DFT results

According to HSE06, a Si dangling bond (backed by three N) near the interface of Si3N4 on the polar faces of Al0.25Ga0.75N (1.0 Å into the amorphous Si3N4 from interface 2, the N face, (000-1), of Al0.25Ga0.75N against Si3N4, total charge 0, reaction: Si• + H2 → Si-H + H) (remark: one path at one site in one model; the products have a lower arrangement; not checked against measurements) has an energy of the final state relative to the neutral dangling bond alone and H2 in the gas of 0.65 eV.
At the CCSD(T)//PBE0-D3(BJ) level, the gas-phase reaction Hf(OMe)3(OiPr) → Hf(OH)(OMe)3 + propene (remark: not checked against measurements) shows an activation enthalpy at 298 K (one step) of 272.9 kJ/mol.
According to RPBE//rev-vdW-DF2, dissociation of adsorbed AlBrI2 into AlI2* and Br* on Al-terminated Al3Ti(110) has an activation barrier from the adsorbed reactant of 0.08 eV and an energy of the transition state relative to the gas-phase reactant of -1.26 eV.
According to detailed balance with unit sticking on rev-vdW-DF2, Al(N(CH3)2)Cl2 adsorbed on Al/Sc-terminated Al3Sc(111) (remark: this method missed its lab check on binding energies) has a log10 of the desorption rate constant in s⁻¹ (200 °C) of -2.7, a log10 of the desorption rate constant in s⁻¹ (300 °C) of 0.9 and a log10 of the desorption rate constant in s⁻¹ (400 °C) of 3.4.